First-principles data

crystal	symmetry	theory	calculated band gap [eV]
RuPtNiAl₃	P4mm, #99	LDA+SOC	0.0
TiZrGe	Pmm2	WC	0.0